At the PBEsol on r2SCAN geometries level, Zr diffusing by the vacancy mechanism in Ni$_{2}$Al$_{3}$ (No. 164) (on Al's site, paired with a vacancy of Al) (remark: not checked against measurements; an upper bound; activation energies built on it missed their lab check) shows an in-plane migration barrier, (001) plane of 1.46 eV, an upper bound on the 3D migration barrier of 1.81 eV and a highest saddle-point energy for solute jumps, relative to the most stable solute–vacancy pair of 0.51 eV.

According to DD-r2SCAN, Cd on Ga's site next to Mg on Ga's site in wurtzite GaN (P63mc) (in its lowest form at each charge) (remark: the pair may not be bound; not checked against measurements) has a (-1/-2) thermodynamic transition level above the valence band edge of 1.43 eV, a d(E$_{T}$ − E$_{V}$)/dp, -1/-2 level of 2 meV/GPa and a pressure coefficient of the depth of the (-1/-2) charge transition level below the conduction band edge of 36 meV/GPa.

At the RPBE//rev-vdW-DF2 level, the bond-breaking step that turns adsorbed CH$_{3}$N(CH)CH$_{2}$ into adsorbed CH$_{3}$N(CH)CH plus hydrogen adatom on Al/Ru-terminated RuAl(110) shows an E$_{a}$ from the adsorbed reactant of 0.57 eV.

At the PBEsol on HSE06 geometries level, a Ca–Ga defect pair ($\mathrm{Ca_{Al}}$–$\mathrm{Ga_{Al}}$) in alpha-aluminum(III) oxide (No. 167) (charge 0, spin 1/2, about C1 symmetry, nucleus: Al with 6 O at 1.85 to 1.97 Å, 1.87 Å from the atom with the most spin) shows a quadrupole coupling constant C$_{Q}$(²⁷Al) of -1.90 MHz and a site spin magnetisation (Voronoi-cell integration) of -0.003 electrons.

At the DFT-HSE06 level, a Ca–H defect pair ($\mathrm{Ca_{Zr}}$–$\mathrm{H_{i}}$) in monoclinic zirconium(IV) oxide (charge 0, spin 1/2, about C1 symmetry, nucleus: O with 1 H at 1.83 Å, 2 Zr at 2.02 to 2.09 Å and 1 Ca at 2.25 Å, 2.77 Å from the atom with the most spin) (remark: this charge is never the stable one) shows a net p-electron spin within the atom's projector augmented-wave sphere of 0.015 electrons.

At the r2SCAN+rVV10 level, 7.5 HF nm⁻² on initially bare 4H-SiC(11-20) (1.07 nm² cell) shows a mean atoms-in-molecules (AIM) charge by Bader partitioning for added H with C coordination number 1 of 0.09 e and a mean H-C bond length for added H bonded to 1 C of 1.097 Å.

According to DFT-r2SCAN, a regular Ge-Ge bond with added H near the interface of nitrided GeO$_{2}$ on Ge(001) (1.1 Å into the Ge from interface 2) (remark: one site in one model; the passivant doesn't stay bonded at the defect; not checked against measurements) has a defect binding energy (positive if binding is favorable) relative to H_i placed 7.2 Å inside the Ge, with the Fermi energy at the VBM of Ge of 1.36 eV and an energy released on capture of an interstitial H atom from 7.2 Å inside the Ge with the Fermi level midway between the VBM and CBM of Ge of 1.36 eV.

At the HSE06 on r2SCAN geometries level, H_i at the Ga-terminated core of the 30° Shockley partial in GaP (gallium monophosphide) (No. 216) (Burgers vector 1/6⟨112⟩, line along ⟨110⟩, glide plane (111), core structure: glide set, with its core atoms paired along the line, one defect per 15.4 Å of line) (remark: the same calculation in r2SCAN missed its lab check in Si; includes the potential of a charged line, which depends on the cell) shows a binding energy to the dislocation (positive = attractive) at a Fermi level 0.71 eV above the VBM of 1.65 eV and a binding energy to the dislocation (positive = attractive) at a Fermi level 1.96 eV above the VBM of 0.33 eV.

According to DFT-r2SCAN, amorphous Ru$_{50}$Zr$_{50}$ with one added K atom (relaxed from the largest voids, mean over sites) (remark: this method missed its lab check; a learned potential made the glass; single hops understate the barrier to diffusion) has a smallest single-jump activation barrier of 1.11 eV.

According to DD-RSH-CAM, Ag incorporated on the Mg sublattice in magnesium aluminium oxide spinel has a shortest Ag–O bond length, q = +2 of 2.02 Å, an off-centre displacement of the Ag atom at charge +2 of 0.00 Å, a shortest Ag–O bond length, q = +1 of 2.01 Å, an off-centre displacement of the Ag atom at charge +1 of 0.09 Å, a shortest Ag–O bond length, q = 0 of 1.98 Å and an off-centre displacement of the Ag atom at charge 0 of 0.06 Å.

According to harmonic transition-state theory on r2SCAN+rVV10//rev-vdW-DF2, the reaction Ir(MeCp)(chd)* + O* → Ir(MeCp)* + cyclo[CH(O)CHCH2CH2CHCH]* on Ir(100) (chd: 1,3-cyclohexadiene) (remark: the same calculation in rev-vdW-DF2 missed its lab check on barriers; an adsorbate's ring lies on the surface, and has nearly left its metal; the path may rise further; the barrier may be far too high, as the path may not begin at the reactant's lowest pose; only an estimate, as no saddle converged) has a lg(k$_{f}$/s⁻¹) at 200 °C, site-normalised, unit coverages of -2.4, a lg(k$_{f}$/s⁻¹) at 300 °C, site-normalised, unit coverages of 0.2 and a lg(k$_{f}$/s⁻¹) at 400 °C, site-normalised, unit coverages of 2.1.

At the dielectric-dependent r2SCAN hybrid on r2SCAN geometries level, substitutional C on the Sb site at the Sb-core 30° Shockley partial in GaSb (gallium(III) antimonide) (No. 216) (Burgers vector 1/6⟨112⟩, line along ⟨110⟩, glide plane (111), core structure: glide set, with its core atoms paired along the line, one defect per 17.3 Å of line) (remark: the same calculation in r2SCAN missed its lab check in Si; includes the potential of a charged line, which depends on the cell; an electronic state is unsure) shows a defect–dislocation binding energy for q = -1, positive for attraction of 0.64 eV.